DFT-LDA run on AlPd2, thin film exposing the (001) face, ~15 Å thick finished: theoretical band gap = 0.00 eV
HSE06+D3 run on TeAsI [P21/m], 2D sheet, thickness 1 layer finished: theoretical band gap = 1.63 eV
GGA-PBEsol run on Ta4GaAlC2 [P-6m2], (11-20) surface, 4.6 Å film finished: theoretical band gap = 0.00 eV
PBEsol+DMFT run on In2Ni12MoV [I4/mmm] finished: theoretical band gap = 0.00 eV
HISS+SOC run on PtIr(100) [P4/nmm], 5.5 Å slab finished: theoretical band gap = 0.00 eV
HSE12s run on Sc4Au2CuGa [R-3m], (11-20) surface, 4.7 Å film finished: theoretical band gap = 0.00 eV
rev-vdW-DF2 run on ZnIn2S4 [Cm] finished: theoretical band gap = 0.18 eV [observed: ZnIn2S4 (phase not stated): band gap = 2.59 eV]
HSE run on MnCrSe4 [P2/m], 2D sheet, 2 monolayers finished: theoretical band gap = 0.00 eV
PBEsol+D3(BJ) run on La3B2N4, thin film exposing the (100) face, about 7 Å thick, with cerium in place of the outermost lanthanum finished: theoretical band gap = 0.00 eV
rVV10 run on PbTiO3 [P21/m] finished: theoretical band gap = 2.01 eV
r²SCAN run on Sn2PbK2Se4(010) [C2/m], 4.2 Å slab finished: theoretical band gap = 1.37 eV
HISS run on Pt3Rh2 [I4/mmm] finished: theoretical band gap = 0.00 eV
HSE run on SnGeSe3 [P21/c], 2D sheet, 2 monolayers finished: theoretical band gap = 1.67 eV
HSE run on Al5AgTi4(110) [P4/mmm], 6.0 Å slab finished: theoretical band gap = 0.00 eV
r²SCAN run on HfBa2OS3(010) [Immm], 5.0 Å slab finished: theoretical band gap = 3.01 eV
HISS run on Ga5P2As2Sb [C2], (100) surface, 17.9 Å film finished: theoretical band gap = 1.75 eV